Simulation summary

tetragonal Au<sub>3</sub>Ga<sub>4</sub>Sr(113) surface in P4/mmm, no. 123
functional: r2SCAN meta-GGA
surface energy: 0.85 J/m2

tetragonal CuMnZr<sub>4</sub>(112) surface in I422, no. 97
functional: r2SCAN meta-GGA
surface energy: 1.74 J/m2

triclinic H<sub>4</sub>O<sub>6</sub>P<sub>2</sub>Sr(101) surface in P-1, no. 2
functional: r2SCAN+rVV10
surface energy: 0.36 J/m2

tetragonal DyGa<sub>4</sub>V<sub>2</sub>(101) surface in I4/mmm, no. 139
functional: r2SCAN meta-GGA
surface energy: 1.38 J/m2

orthorhombic CaP<sub>3</sub>Rh<sub>5</sub>(112) surface in Cmcm, no. 63
functional: r2SCAN meta-GGA
remark: perhaps lowered by a distortion
surface energy: 1.40 J/m2

orthorhombic Al<sub>2</sub>CaS<sub>2</sub>Se<sub>2</sub>(110) surface in Ama2, no. 40
functional: r2SCAN meta-GGA
surface energy: 0.41 J/m2

MgFeGaO4 in Imma, (013) surface
functional: r2SCAN+U
surface energy: 1.55 J/m2

trigonal AlSbTeZn(11-20) surface in P3m1, no. 156
functional: r2SCAN+rVV10
surface energy: 0.61 J/m2